Calculated properties

Q: What does BEEF-vdW give for a Nb atom occupying a Cr lattice site (Nb<sub>Cr</sub>) in CrMn<sub>3</sub>V<sub>4</sub> in P4/mmm (substitution level 1/4) (remark: doubtful: it includes the strain energy of another functional's geometry)?
A: The substitution energy E<sub>sub</sub> is 1.0 eV.

Task: estimate the PET-OMat-S (machine-learned potential) result for a Sb atom occupying a Se lattice site (Sb<sub>Se</sub>) in 1T-Se<sub>2</sub>V (substitution level 1/18) (remark: doubtful: it includes the strain energy of another functional's geometry).
Answer: substitution energy E<sub>sub</sub> 1.3 eV

Q: What does PET-OMat-S (machine-learned potential) give for a Zn atom occupying a Hg lattice site (ZnHg) in CdHg<sub>3</sub>Se<sub>3</sub>Te in R3m (substitution level 1/12)?
A: The substitution energy E<sub>sub</sub> is -0.8 eV.

Task: estimate the DFT (LDA) result for an I atom occupying a Te lattice site (ITe) in OTeZr in P4/nmm (substitution level 1/8) (remark: doubtful: it includes the strain energy of another functional's geometry).
Answer: substitution energy E<sub>sub</sub> -0.4 eV

Q: What does SOGGA give for a Pt atom occupying a Nb lattice site (PtNb) in WC-type NNb in P-6m2 (substitution level 1/18)?
A: The substitution energy E<sub>sub</sub> is 4.7 eV.

Q: What does DFT (r2SCAN) give for a K atom occupying a La lattice site (KLa) (next to 1 Ca, 3 La and 12 Pt) in CaLa<sub>3</sub>Pt<sub>8</sub> in Cm (substitution level 1/9)?
A: The substitution energy E<sub>sub</sub> is 2.1 eV.

Q: What does mBEEF give for Bi substituting for Si (site 6 of 7) in Si7C3Ge4 in P1 (1 in 14) (remark: doubtful: it includes the strain energy of another functional's geometry)?
A: The substitution energy E<sub>sub</sub> is 1.9 eV.

Task: estimate the WC result for a Bi atom occupying a Sn lattice site (BiSn) (3-fold site) in Ge<sub>4</sub>SeSn<sub>2</sub>Te<sub>5</sub> in P3m1 (substitution level 1/6) (remark: doubtful: it includes the strain energy of another functional's geometry).
Answer: substitution energy E<sub>sub</sub> 0.8 eV

Q: What does DFT (r2SCAN) give for Sb substituting for Bi in Bi2S3O12 in C2/c (1 in 4) (remark: doubtful: the cell isn't fully relaxed)?
A: The substitution energy E<sub>sub</sub> is 0.9 eV.

Q: What does SCAN+rVV10 give for an Ag atom occupying a Pb lattice site (AgPb) (7-fold site) in O<sub>9</sub>Pb<sub>3</sub>TiZr<sub>2</sub> in Cm (substitution level 1/9) (remark: doubtful: it includes the strain energy of another functional's geometry)?
A: The substitution energy E<sub>sub</sub> is 3.4 eV.

Task: estimate the DFT (LDA) result for a Pb atom occupying a Si lattice site (PbSi) (site 1 of 9) in Ge<sub>6</sub>Si<sub>9</sub>Sn in Pm (substitution level 1/18).
Answer: substitution energy E<sub>sub</sub> 0.8 eV

Task: estimate the hybrid DFT (HSE06) result for Ge substituting for Al in Sc6Al2CN in I4/mmm (1 in 6) (remark: doubtful: it includes the strain energy of another functional's geometry).
Answer: substitution energy E<sub>sub</sub> -0.5 eV

Q: What does r²SCAN+rVV10 give for a Sc atom occupying a Zr lattice site (ScZr) in Ba<sub>3</sub>O<sub>9</sub>PbZr<sub>2</sub> in P-3m1 (substitution level 1/6)?
A: The substitution energy E<sub>sub</sub> is 2.8 eV.

Task: estimate the r²SCAN+D3(BJ)-ATM result for a Zn atom occupying an In lattice site (ZnIn) (site 1 of 2) in Cu<sub>2</sub>HgIn<sub>2</sub>S<sub>5</sub> in P1 (substitution level 1/8).
Answer: substitution energy E<sub>sub</sub> 0.1 eV

Task: estimate the rVV10 result for an I atom occupying a Te lattice site (ITe) in Ge<sub>4</sub>S<sub>2</sub>SeTe in Cc (substitution level 1/4).
Answer: substitution energy E<sub>sub</sub> 0.1 eV

Task: estimate the DFT-PBEsol result for a Ni atom occupying a Pt lattice site (NiPt) in LaPt<sub>4</sub>Zn in F-43m (substitution level 1/16).
Answer: substitution energy E<sub>sub</sub> 0.4 eV

Q: What does DFT (r2SCAN) give for a Ge atom occupying a N lattice site (GeN) in 3R beta-CCuNS in R3m (substitution level 1/13)?
A: The substitution energy E<sub>sub</sub> is 3.7 eV.

Task: estimate the hybrid DFT (HSE06) result for a Sn atom occupying an Al lattice site (SnAl) (site 1 of 3) in Al<sub>9</sub>Pd<sub>13</sub> in P-3m1 (substitution level 1/18) (remark: doubtful).
Answer: substitution energy E<sub>sub</sub> 0.8 eV

Q: What does r²SCAN+D3(BJ)-ATM give for a Se atom occupying an O lattice site (SeO) (2-fold site) in wolframite-type O<sub>4</sub>WZn (substitution level 1/16) (remark: doubtful: it includes the strain energy of another functional's geometry)?
A: The substitution energy E<sub>sub</sub> is 4.5 eV.

Task: estimate the SG4 result for an Au atom occupying an Ag lattice site (AuAg) in Ag<sub>2</sub>Pd<sub>9</sub>Sc in P4/mmm (substitution level 1/8) (remark: doubtful: it includes the strain energy of another functional's geometry).
Answer: substitution energy E<sub>sub</sub> -0.2 eV

Task: estimate the DFT (r2SCAN) result for a Sc atom occupying a Ni lattice site (ScNi) in InNi<sub>3</sub> in Pm-3m (substitution level 1/24).
Answer: substitution energy E<sub>sub</sub> -0.6 eV

Task: estimate the WC result for a Cl atom occupying an O lattice site (ClO) in GaLa<sub>3</sub>O in Pm-3m (substitution level 1/8) (remark: doubtful: it includes the strain energy of another functional's geometry).
Answer: substitution energy E<sub>sub</sub> 4.3 eV

Q: What does DFT-PBEsol give for a Ru atom occupying an Ir lattice site (RuIr) in Al<sub>4</sub>CoIrNi<sub>2</sub> in R-3m (substitution level 1/4)?
A: The substitution energy E<sub>sub</sub> is 0.4 eV.

Task: estimate the hybrid DFT (HSE06) result for a W atom occupying a Nb lattice site (WNb) in IrNbSr in P4/nmm (substitution level 1/8).
Answer: substitution energy E<sub>sub</sub> 1.0 eV

Q: What does DFT (r2SCAN) give for a Pd atom occupying an Ir lattice site (PdIr) in AlIr<sub>2</sub>Mg<sub>3</sub>Y<sub>3</sub> in P31m (substitution level 1/6)?
A: The substitution energy E<sub>sub</sub> is -0.2 eV.

Q: What does BEEF-vdW give for an Al atom occupying a Ga lattice site (AlGa) in Cu<sub>2</sub>GaZr in Fm-3m (substitution level 1/8)?
A: The substitution energy E<sub>sub</sub> is -0.3 eV.

Q: What does MACE-MPA-0 (machine-learned potential) give for a N atom occupying a S lattice site (NS) (site 1 of 6) in MoS<sub>3</sub>TaTe in Pm (substitution level 1/12) (remark: doubtful: it includes the strain energy of another functional's geometry)?
A: The substitution energy E<sub>sub</sub> is 1.6 eV.

Task: estimate the DFT (r2SCAN) result for a Co atom occupying an Al lattice site (CoAl) in AlPd in P2<sub>1</sub>3 (substitution level 1/16).
Answer: substitution energy E<sub>sub</sub> 2.3 eV

Q: What does DFT (r2SCAN) give for a Zn atom occupying an Al lattice site (ZnAl) in Al<sub>2</sub>MnSi in P6<sub>3</sub>/mmc (substitution level 1/16)?
A: The substitution energy E<sub>sub</sub> is 0.6 eV.

Task: estimate the hybrid DFT (HSE06) result for a Ge atom occupying a Te lattice site (GeTe) in moncheite (PtTe<sub>2</sub>) (substitution level 1/18).
Answer: substitution energy E<sub>sub</sub> 0.3 eV

Task: estimate the hybrid DFT (HSE06) result for a Hf atom occupying a Nb lattice site (HfNb) in CGaNbTi in P-6m2 (substitution level 1/8).
Answer: substitution energy E<sub>sub</sub> -0.1 eV

Task: estimate the DFT (r2SCAN) result for a Si atom occupying an Al lattice site (SiAl) in Heusler AlPd<sub>2</sub>Sc in Fm-3m (substitution level 1/8).
Answer: substitution energy E<sub>sub</sub> 0.6 eV